First-principles data

Ga-Zn-O in the amorphous phase (Ga:Zn at. ratio 2:1), Ga atom (bonded to 4 O and 1 H; to 4 O without the defect; 1.82 Å from the defect) at an O vacancy with one H 2.3 Å away (charge -1; as H on metal; the missing O was bonded to 2 Ga and 1 Zn; the metals nearest to the vacant site are Zn at 1.2 Å, Ga at 1.7 Å, Ga at 2.5 Å, Ga at 3.0 Å and Ga at 3.1 Å) / HSE06 on r²SCAN geometries (remark: such values missed their lab check; a learned potential made the glass; metals trap two of the electrons) / C_Q(⁷¹Ga) -5.5 MHz
low quartz (SiO₂), F_O–C_O center, total magnetization (μB): 1 for q = 0, 0 for q = -1 / r2SCAN / mass-weighted lattice relaxation ΔQ between the 0 and -1 charge states 1.59 amu^½ Å / largest atom displacement on changing charge state, 0/-1 0.11 Å
O vacancy with added H and F near the interface of monoclinic HfO2(001) on amorphous SiO2, d = 0.2 Å from interface 1 into m-HfO₂ / HISS (remark: one site in one model; includes a wider rearrangement of the stack; not checked against measurements) / H + F binding energy vs. free atoms, positive when bound, at fixed charge state -1 8.55 eV
initially clean rutile SnO₂(110) with 3.1 adsorbed HBr molecules per nm², surface unit cell of 1.29 nm² / rev-vdW-DF2//r²SCAN+rVV10 (remark: sensitive to the slab's thickness) / vacuum potential energy step change from the unmodified surface, relative to the deep-slab potential -0.14 eV
AlN(101̄0) surface with one NH₂ bonded to each topmost Al atom and one H to each topmost N atom, reaction N-AlCl2* + NH2 → N-AlCl(NH2)* + Cl (ligand's substitution by a radical; following N-H* + AlCl3 → N-AlCl2* + HCl; the grafted Al is bonded to one N and two NH2 of the surface), 0.93 nm² surface cell / RPBE//r²SCAN+rVV10 (remark: not checked against measurements) / adsorption energy prior to reaction (negative values indicate binding) -0.04 eV / reaction energy after byproduct desorption, relative to the separated reactants 0.75 eV / energy of reaction with all products still adsorbed, relative to the isolated reactants -0.26 eV / gaseous product desorption energy 1.01 eV
zinc-blende ZnSe (F-43m), P on Se's site, net spin 1 μB at charge 0 and 0 μB at charge -1 / r2SCAN (remark: depends on the cell's size; from an extrapolated curve; such barriers missed their lab check, and real ones can be far lower) / Eb,p (classical, CC diagram, q = -1 before capture) 0.03 eV
clean m-HfO₂(1̄11), C atom (bonded to 3 H and C; one of 3 alike) of intact adsorbed dicobalt hexacarbonyl tert-butylacetylene, surface concentration Γ = 0.76 nm⁻² / HSE06 ΔSCF on r²SCAN+rVV10 geometries (remark: its lab check passed, but had no case like this; at best metastable, as a reacted form is lower) / BE(C 1s) relative to E_vac of the surface prior to adsorption (single-line experimental calibration) 289.46 eV
a single W adatom on Ru(0001) with Zn in a quarter of its top layer / RPBE (remark: the same calculation in r2SCAN+rVV10 missed its lab check on metal adatoms; the added element's arrangement is assumed) / ΔE_ads from the free atom (negative = exothermic) -6.483 eV
Ta₅N₆ (P6₃/mcm, #193), interstitial Os diffusion / r2SCAN / QTAIM charge of Os in the ground-state configuration 0.97 e / Os magnetic moment in the lowest-energy configuration 0 Bohr magnetons / relaxation volume in the lowest-energy state 7.4 Å³ / nearest osmium-nitrogen separation in the lowest-energy state 2.11 Å / nearest osmium-tantalum separation in the lowest-energy state 2.74 Å
an N vacancy with added Cl near the interface of pseudomorphic Al0.25Ga0.75N on GaN(0001), 1.6 Å into the GaN from interface 1, the Ga face, (0001), of GaN against Al0.25Ga0.75N / HSE06 (remark: one site in one model; not checked against measurements) / energy gain on capture of a free Cl atom (positive if bound) without change of the charge state +2 3.82 eV / Eb vs. free Cl atom (EF = EV of GaN, positive when bound) 3.32 eV / binding energy with respect to free atomic chlorine for a mid-gap Fermi level in GaN (positive means favourable) 2.62 eV / energy gain on capture of a neutral Cl atom from vacuum (Fermi level at the GaN conduction-band minimum, positive if exothermic) 0.82 eV
In-Zn-O in the amorphous phase (In:Zn at. ratio 1:3), In atom (bonded to 6 O; 3.23 Å from the defect) at an O vacancy holding two H (charge 0; as two H on metals; the missing O was bonded to 1 In and 3 Zn; nearest metals In at 2.0 Å, Zn at 2.1 Å, Zn at 2.1 Å, Zn at 2.3 Å and In at 3.3 Å) / LAK on r²SCAN geometries (remark: such values missed their lab check, which had only other elements; a learned potential made the glass) / ¹¹⁵In quadrupolar coupling constant C_Q 192 MHz
Rh (Fm3̄m, #225), cleavage fracture on a (111) plane decorated with Sb_Rh substitutional defects, 4.0 Sb atoms/nm² (1 per 4 primitive surface cells), charge-neutral supercell, cleaved between atomic layers 2.19 Å apart / r2SCAN / unrelaxed E_sep (opening δ = 0.25 Å) 0.367 J m-2 / unrelaxed E_sep (opening δ = 0.45 Å) 0.906 J m-2 / unrelaxed E_sep (opening δ = 0.65 Å) 1.455 J m-2 / unrelaxed E_sep (opening δ = 0.9 Å) 2.051 J m-2 / unrelaxed E_sep (opening δ = 1.4 Å) 2.869 J m-2 / unrelaxed E_sep (opening δ = 2.2 Å) 3.443 J m-2
amorphous 10:1:1 indium-gallium-zinc oxide, O atom (bonded to 2 In and 1 Ga; 2.24 Å from the defect) at an O vacancy (charge +2; the missing O was bonded to 3 In; nearest metals In at 1.8 Å, In at 2.4 Å, In at 2.5 Å, In at 3.2 Å and In at 3.3 Å) / LAK on r²SCAN geometries (remark: such values missed their lab check; a learned potential made the glass) / NQCC C_Q for ¹⁷O 5.11 MHz
the reaction Ir(cod)(Cp)* → Ir(cyclo[CCH2CH2CHCHCH2CH2CH])(Cp)* + H* on Ir(111) precovered with 7.4 O per nm², 1.61 nm² cell, cod: 1,5-cyclooctadiene / harmonic transition-state theory on RPBE//rev-vdW-DF2 (remark: the barrier may be too high, as the path starts above the reactants' lowest state; may be too fast, as any rise to the separated fragments isn't counted; the reactant is unbound in this method, so this means little) / log10 of the forward rate coefficient in s⁻¹ at 200 °C -4.1 / log10 of the forward rate coefficient in s⁻¹ at 300 °C -1.0 / log10 of the forward rate coefficient in s⁻¹ at 400 °C 1.2
GaAs, V_As–Sn_Ga center, N↑ − N↓ equivalent to 1 μB at q = +1 and 0 μB at q = 0, higher-lying local minimum at q = +1 / HISS (remark: one charge is never the lowest (negative U); one vibration describes it poorly; such barriers missed their lab check, and real ones can be far lower) / Eb,p (classical, CC diagram, q = 0 before capture) 0.08 eV / hole capture barrier from Marcus theory (initial charge state 0) 0.01 eV
ordered In₀.₁₂₅Al₀.₈₇₅N (Cm, #8), Auᵢ center, atomically ordered alloy, each species in equilibrium with its pure elemental phase / rev-vdW-DF2 with HSE06 band edges (remark: a lower state may be missing; not checked against measurements) / energy of defect formation with the Fermi level at the gap centre 6.29 eV / equilibrium charge state for a mid-gap Fermi level 1 e